DFT (r2SCAN) gives Sr₂AgO₂F₂ [I4/mmm] a volume-normalised absorption cross-section of a small spherical particle in water over 400–700 nm of 6.0 μm²/μm³ and a volume-normalised absorption cross-section of a small spherical particle in water over 700–1350 nm of 38 μm²/μm³.
DFT (r2SCAN) gives Hf₃TiIn₂C₂ [P3m1] a volume-normalised absorption cross-section of a small spherical particle in water over 400–700 nm of 15 μm²/μm³ and a volume-normalised absorption cross-section of a small spherical particle in water over 700–1350 nm of 5.3 μm²/μm³.
DFT (r2SCAN) predicts that MgNiRuP₂ [I-4m2] has a volume-normalised absorption cross-section of a small spherical particle in water over 400–700 nm of 18 μm²/μm³ and a volume-normalised absorption cross-section of a small spherical particle in water over 700–1350 nm of 5.0 μm²/μm³.
DFT (r2SCAN) gives NiPd₃Se₄ [P4₂/m] a volume-normalised absorption cross-section of a small spherical particle in water over 400–700 nm of 15 μm²/μm³ and a volume-normalised absorption cross-section of a small spherical particle in water over 700–1350 nm of 3.6 μm²/μm³.
DFT (r2SCAN) gives In10GaSn4 [I4/m] a volume-normalised absorption cross-section of a small spherical particle in water over 400–700 nm of 9.4 μm²/μm³ and a volume-normalised absorption cross-section of a small spherical particle in water over 700–1350 nm of 2.3 μm²/μm³.
r²SCAN+U gives Sr3Mn2RuO9 [P-3m1] a volume-normalised absorption cross-section of a small spherical particle in water over 400–700 nm of 12 μm²/μm³ and a volume-normalised absorption cross-section of a small spherical particle in water over 700–1350 nm of 11 μm²/μm³.
DFT (r2SCAN) gives Ca₃RuGa₃Ge₂ [P-62m] a volume-normalised absorption cross-section of a small spherical particle in water over 400–700 nm of 14 μm²/μm³ and a volume-normalised absorption cross-section of a small spherical particle in water over 700–1350 nm of 6.3 μm²/μm³.
DFT (r2SCAN) gives Y₃IrPtIn₃ [P-6] a volume-normalised absorption cross-section of a small spherical particle in water over 400–700 nm of 19 μm²/μm³ and a volume-normalised absorption cross-section of a small spherical particle in water over 700–1350 nm of 4.9 μm²/μm³.